TiB2 (P6/mmm, No. 191), diffusion of interstitial Ga; RPBE on r²SCAN geometries (remark: not checked against measurements; may not be converged with the cell's size); solution energy at the highest saddle (against bulk Ga): 11.98 eV
HfB2 (P6/mmm, No. 191), diffusion of interstitial Ta; RPBE on r²SCAN geometries (remark: not checked against measurements; may not be converged with the cell's size; a lower path may be missing); solution energy at the highest saddle (against bulk Ta): 15.59 eV